First-principles data

| Formula | Symmetry | System | Theory | Net magnetic moment [μB/atom] |
|---|---|---|---|---|
| orthorhombic tantalum vanadium oxide TaV3O8 | Pmmm | same cell size and shape as TaNb3O8 | DFT-PBE | 0.33 |
| trigonal chromium nickel arsenide CrNiAs8 | P-31c | - | DFT-PBE | 0.18 |
| hexagonal scandium vanadium indium oxide Sc2V3InO9 | P63cm | - | PBE+U | 0.00 |
| MnFeRh2 | P4/mmm | - | optB86b-vdW | 0.00 |
| monoclinic hafnium titanium vanadium oxide HfTi2VO8 | Pm | - | DFT-PBEsol | 0.08 |
| monoclinic CdMnSeTe | Cm | uniaxially strained by +1.5% along [100] | DFT-HSE06 | 0.00 |
| trigonal manganese niobium arsenide MnNbAs2 | P-3m1 | - | DFT-PBE | 0.75 |
| Rb3Mg2NiF9 | P63/mmc | - | DFT-r2SCAN | 0.13 |